Relaxed structures from a DFT study of cyclo[C(CH2CH3)CH2CH2CH2CH] adsorbed on Al/Ru-terminated RuAl(110)

They can include metastable forms and reference structures, such as a clean host or a free molecule. Learned potentials proposed many of the starting structures, and made any amorphous part.

A slab (Al32C7H12Ru32), relaxed in rev-vdW-DF2 with the first 32 atoms held:
83
Lattice="10.3674 0 0 -3.4558 9.7744 0 0 0 25" pbc="T T F"
Ru 0.864 1.222 6
Al 3.456 1.222 6
Ru 6.048 1.222 6
Al 8.639 1.222 6
Al 0 3.665 6
Ru 2.592 3.665 6
Al 5.184 3.665 6
Ru 7.776 3.665 6
Ru -0.864 6.109 6
Al 1.728 6.109 6
Ru 4.32 6.109 6
Al 6.912 6.109 6
Al -1.728 8.553 6
Ru 0.864 8.553 6
Al 3.456 8.553 6
Ru 6.048 8.553 6
Al 0 0 8.116
Ru 2.592 0 8.116
Al 5.184 0 8.116
Ru 7.776 0 8.116
Ru -0.864 2.444 8.116
Al 1.728 2.444 8.116
Ru 4.32 2.444 8.116
Al 6.912 2.444 8.116
Al -1.728 4.887 8.116
Ru 0.864 4.887 8.116
Al 3.456 4.887 8.116
Ru 6.048 4.887 8.116
Ru -2.592 7.331 8.116
Al 0 7.331 8.116
Ru 2.592 7.331 8.116
Al 5.184 7.331 8.116
Ru 0.88 1.222 10.221
Al 3.443 1.205 10.242
Ru 6.05 1.228 10.197
Al 8.643 1.221 10.21
Al 0.002 3.664 10.221
Ru 2.604 3.667 10.188
Al 5.19 3.664 10.216
Ru 7.774 3.658 10.202
Ru -0.872 6.116 10.207
Al 1.735 6.107 10.208
Ru 4.327 6.101 10.195
Al 6.924 6.123 10.242
Al 3.454 8.547 10.214
Ru 6.05 8.533 10.217
Ru 0.855 8.559 10.209
Al -1.731 8.557 10.298
Al 10.327 0.011 12.216
Al -0.011 7.342 12.246
Ru 7.74 0.009 12.297
Ru 4.338 2.449 12.299
Al 6.905 2.444 12.342
Al 1.748 2.487 12.275
Ru 9.473 2.459 12.322
Al -1.712 4.883 12.294
Ru 0.888 4.907 12.297
Al 3.479 4.875 12.329
Ru 6.056 4.869 12.302
Ru 2.587 7.31 12.306
Al 5.154 7.305 12.303
Al 1.728 9.768 12.29
Ru 7.736 7.355 12.541
Ru 2.544 0.047 12.554
H 0.061 9.427 14.038
H -2.016 6.555 14.05
C -3.028 8.593 14.323
C 1.288 0.053 14.384
H -0.195 1.655 14.428
H 6.3 8.702 14.657
C -2.272 7.428 14.862
C -0.823 9.406 14.877
C 0.68 1.295 15.033
H 1.419 2.114 15.006
H -0.076 7.336 15.182
C -0.945 7.973 15.42
H 3.083 0.35 15.58
H 7.52 6.809 15.565
H 9.779 0.302 16.516
C 0.208 1.06 16.471
H -1.023 8.024 16.519
H -0.19 1.99 16.9
H 1.038 0.721 17.111

A slab (Al32C7H12Ru32), relaxed in rev-vdW-DF2 with the first 32 atoms held:
83
Lattice="10.3674 0 0 -3.4558 9.7744 0 0 0 25" pbc="T T F"
Ru 0.864 1.222 6
Al 3.456 1.222 6
Ru 6.048 1.222 6
Al 8.639 1.222 6
Al 0 3.665 6
Ru 2.592 3.665 6
Al 5.184 3.665 6
Ru 7.776 3.665 6
Ru -0.864 6.109 6
Al 1.728 6.109 6
Ru 4.32 6.109 6
Al 6.912 6.109 6
Al -1.728 8.553 6
Ru 0.864 8.553 6
Al 3.456 8.553 6
Ru 6.048 8.553 6
Al 0 0 8.116
Ru 2.592 0 8.116
Al 5.184 0 8.116
Ru 7.776 0 8.116
Ru -0.864 2.444 8.116
Al 1.728 2.444 8.116
Ru 4.32 2.444 8.116
Al 6.912 2.444 8.116
Al -1.728 4.887 8.116
Ru 0.864 4.887 8.116
Al 3.456 4.887 8.116
Ru 6.048 4.887 8.116
Ru -2.592 7.331 8.116
Al 0 7.331 8.116
Ru 2.592 7.331 8.116
Al 5.184 7.331 8.116
Ru 0.855 1.23 10.213
Al 3.453 1.22 10.21
Ru 6.052 1.216 10.212
Al 8.643 1.226 10.216
Ru 2.578 3.666 10.211
Al 5.184 3.663 10.205
Ru 7.785 3.66 10.204
Ru -0.861 6.111 10.209
Ru 4.315 6.112 10.2
Al 6.909 6.106 10.202
Ru 0.872 8.548 10.212
Al 3.449 8.544 10.225
Al -1.729 8.561 10.209
Ru 6.041 8.556 10.204
Al 0.011 3.686 10.261
Al 1.723 6.099 10.255
Ru 7.774 0.005 12.288
Ru -0.851 2.424 12.325
Ru 4.336 2.435 12.292
Al 1.74 2.455 12.346
Al 6.923 2.452 12.329
Al -1.707 4.881 12.303
Al 3.465 4.872 12.27
Ru 6.06 4.891 12.289
Al -0.029 7.321 12.303
Ru 2.59 7.339 12.346
Al 5.166 7.329 12.321
Ru 7.752 7.323 12.287
Al -3.45 9.765 12.331
Ru -0.862 9.772 12.301
Al 1.722 9.769 12.347
Ru 0.889 4.907 12.576
H 9.291 2.358 14.335
H 2.921 7.194 14.329
C 0.934 6.06 14.497
H 3.823 5.021 14.703
H 0.09 6.744 14.675
C 0.74 4.671 14.805
H -1.42 4.771 14.978
C 2.279 6.551 15.019
H 2.37 3.197 15.199
C -0.85 2.724 15.378
C -0.572 4.216 15.419
C 3.046 5.284 15.444
C 1.987 4.169 15.55
H -0.001 2.126 15.739
H 2.107 7.233 15.871
H 8.621 2.458 15.959
H 3.586 5.434 16.39
H -0.536 4.519 16.488
H 1.696 4.026 16.61

A slab (Al32C7H12Ru32), relaxed in rev-vdW-DF2 with the first 32 atoms held:
83
Lattice="10.3674 0 0 -3.4558 9.7744 0 0 0 25" pbc="T T F"
Ru 0.864 1.222 6
Al 3.456 1.222 6
Ru 6.048 1.222 6
Al 8.639 1.222 6
Al 0 3.665 6
Ru 2.592 3.665 6
Al 5.184 3.665 6
Ru 7.776 3.665 6
Ru -0.864 6.109 6
Al 1.728 6.109 6
Ru 4.32 6.109 6
Al 6.912 6.109 6
Al -1.728 8.553 6
Ru 0.864 8.553 6
Al 3.456 8.553 6
Ru 6.048 8.553 6
Al 0 0 8.116
Ru 2.592 0 8.116
Al 5.184 0 8.116
Ru 7.776 0 8.116
Ru -0.864 2.444 8.116
Al 1.728 2.444 8.116
Ru 4.32 2.444 8.116
Al 6.912 2.444 8.116
Al -1.728 4.887 8.116
Ru 0.864 4.887 8.116
Al 3.456 4.887 8.116
Ru 6.048 4.887 8.116
Ru -2.592 7.331 8.116
Al 0 7.331 8.116
Ru 2.592 7.331 8.116
Al 5.184 7.331 8.116
Ru 0.871 1.215 10.204
Al 3.452 1.217 10.216
Ru 6.041 1.226 10.204
Al 8.641 1.226 10.201
Al 0.001 3.665 10.206
Ru 2.597 3.663 10.212
Al 5.188 3.674 10.224
Ru 7.77 3.669 10.2
Ru -0.87 6.122 10.211
Al 1.728 6.113 10.211
Ru 4.326 6.103 10.212
Ru 6.046 8.549 10.209
Ru 0.853 8.558 10.213
Al 3.446 8.551 10.208
Al 6.918 6.117 10.254
Al -1.745 8.535 10.261
Ru 7.772 0.025 12.286
Al 1.722 2.43 12.33
Ru 4.313 2.444 12.289
Ru 9.503 2.431 12.29
Al 6.906 2.461 12.32
Al -1.713 4.883 12.271
Ru 0.875 4.875 12.293
Al 3.456 4.894 12.345
Ru 6.035 4.885 12.344
Al -0.008 7.315 12.347
Ru 2.593 7.331 12.3
Al 5.181 7.362 12.302
Al -3.444 9.757 12.303
Ru -0.843 9.768 12.325
Al 1.737 9.773 12.331
Ru 7.763 7.3 12.574
H 2.592 0.214 14.341
H 6.252 4.622 14.319
C 6.669 6.874 14.484
H 8.596 4.484 14.711
H 5.747 7.449 14.661
C -2.451 7.514 14.802
C 6.643 5.443 15.008
H -3.259 9.519 14.972
H -0.528 6.455 15.206
C 8.088 5.135 15.446
C -2.458 8.902 15.417
C -1.141 9.656 15.383
C -1.573 6.5 15.553
H -0.3 9.051 15.749
H 5.934 5.384 15.854
H 2.267 0.816 15.962
H 8.115 4.579 16.394
H -2.739 8.768 16.484
H -1.538 6.824 16.612

A slab (Al32C7H12Ru32), relaxed in rev-vdW-DF2 with the first 32 atoms held:
83
Lattice="10.3674 0 0 -3.4558 9.7744 0 0 0 25" pbc="T T F"
Ru 0.864 1.222 6
Al 3.456 1.222 6
Ru 6.048 1.222 6
Al 8.639 1.222 6
Al 0 3.665 6
Ru 2.592 3.665 6
Al 5.184 3.665 6
Ru 7.776 3.665 6
Ru -0.864 6.109 6
Al 1.728 6.109 6
Ru 4.32 6.109 6
Al 6.912 6.109 6
Al -1.728 8.553 6
Ru 0.864 8.553 6
Al 3.456 8.553 6
Ru 6.048 8.553 6
Al 0 0 8.116
Ru 2.592 0 8.116
Al 5.184 0 8.116
Ru 7.776 0 8.116
Ru -0.864 2.444 8.116
Al 1.728 2.444 8.116
Ru 4.32 2.444 8.116
Al 6.912 2.444 8.116
Al -1.728 4.887 8.116
Ru 0.864 4.887 8.116
Al 3.456 4.887 8.116
Ru 6.048 4.887 8.116
Ru -2.592 7.331 8.116
Al 0 7.331 8.116
Ru 2.592 7.331 8.116
Al 5.184 7.331 8.116
Ru 0.835 1.234 10.209
Al 3.434 1.198 10.206
Ru 6.023 1.237 10.212
Ru 7.803 3.643 10.21
Al 0.012 3.68 10.223
Ru 2.606 3.657 10.206
Al 5.2 3.694 10.207
Ru -0.876 6.117 10.208
Al 1.713 6.085 10.211
Ru 4.296 6.131 10.208
Al 6.9 6.085 10.21
Ru 0.896 8.533 10.213
Ru 6.066 8.543 10.211
Al -1.708 8.571 10.212
Al 3.492 8.599 10.247
Al 8.606 1.178 10.264
Ru 2.6 0.001 12.317
Al 5.202 0.025 12.314
Al 1.712 2.437 12.319
Al 6.899 2.431 12.303
Ru 9.496 2.447 12.316
Ru 4.287 2.465 12.268
Ru 0.869 4.892 12.318
Al 3.461 4.904 12.336
Ru 6.051 4.885 12.319
Al 8.641 4.878 12.337
Ru -2.57 7.314 12.281
Al 0.006 7.335 12.339
Ru 2.588 7.327 12.281
Al 5.196 7.338 12.305
Al 6.906 9.756 12.317
Ru 4.315 9.754 12.581
H -0.406 2.292 14.235
H 2.798 7.354 14.301
C 6.92 0.387 14.663
H 6.796 1.461 14.836
C 4.757 9.558 14.794
H 1.396 9.313 14.894
H 5.184 7.36 14.971
H 10.344 0.022 15.151
C 9.513 2.015 15.236
C 3.041 7.873 15.277
C 2.414 9.267 15.317
C 9.392 0.515 15.429
H 8.563 2.55 15.36
C 4.542 8.153 15.393
H -0.125 2.444 15.94
H 2.658 7.188 16.046
H 2.327 9.594 16.373
H 9.292 0.341 16.521
H 4.8 8.213 16.469

A slab (Al32C7H12Ru32), relaxed in rev-vdW-DF2 with the first 32 atoms held:
83
Lattice="10.3674 0 0 -3.4558 9.7744 0 0 0 25" pbc="T T F"
Ru 0.864 1.222 6
Al 3.456 1.222 6
Ru 6.048 1.222 6
Al 8.639 1.222 6
Al 0 3.665 6
Ru 2.592 3.665 6
Al 5.184 3.665 6
Ru 7.776 3.665 6
Ru -0.864 6.109 6
Al 1.728 6.109 6
Ru 4.32 6.109 6
Al 6.912 6.109 6
Al -1.728 8.553 6
Ru 0.864 8.553 6
Al 3.456 8.553 6
Ru 6.048 8.553 6
Al 0 0 8.116
Ru 2.592 0 8.116
Al 5.184 0 8.116
Ru 7.776 0 8.116
Ru -0.864 2.444 8.116
Al 1.728 2.444 8.116
Ru 4.32 2.444 8.116
Al 6.912 2.444 8.116
Al -1.728 4.887 8.116
Ru 0.864 4.887 8.116
Al 3.456 4.887 8.116
Ru 6.048 4.887 8.116
Ru -2.592 7.331 8.116
Al 0 7.331 8.116
Ru 2.592 7.331 8.116
Al 5.184 7.331 8.116
Ru 0.871 1.217 10.207
Al 3.464 1.23 10.197
Ru 6.054 1.207 10.197
Al -0.014 3.636 10.236
Ru 2.58 3.67 10.212
Al 5.178 3.665 10.222
Ru 7.779 3.672 10.204
Ru -0.848 6.104 10.206
Al 1.737 6.115 10.215
Ru 4.326 6.107 10.221
Al 6.916 6.114 10.213
Al -1.726 8.541 10.206
Ru 0.864 8.553 10.214
Al 3.461 8.553 10.234
Ru 6.041 8.557 10.205
Al 8.643 1.233 10.254
Al 6.844 2.477 12.237
Ru 2.637 0.007 12.277
Ru 4.27 2.421 12.297
Al 1.663 2.454 12.319
Ru 0.85 4.894 12.295
Ru 6.031 4.935 12.316
Al 8.648 4.86 12.318
Ru -2.575 7.326 12.292
Al 0.008 7.328 12.345
Ru 2.591 7.32 12.314
Al 5.18 7.375 12.346
Al -3.41 9.768 12.27
Al 1.785 9.771 12.345
Ru 7.804 0.039 12.385
Al 3.441 4.877 12.352
Ru 9.419 2.4 12.546
C 9.065 0.993 14.241
H 8.086 0.371 14.279
H 6.904 4.662 14.305
H 6.7 2.222 14.686
C 8.868 2.38 14.681
H -3.063 9.339 14.672
H 1.442 1.744 14.844
C 10.155 0.371 15.134
C 7.499 2.761 15.233
C 7.135 4.235 15.322
H 0.139 3.705 15.37
C 0.641 1.562 15.582
C -0.34 2.748 15.626
H 7.951 4.852 15.728
H 6.233 4.388 15.932
H 6.186 9.683 15.999
H 7.471 2.348 16.264
H 1.136 1.384 16.547
H -0.75 2.855 16.649
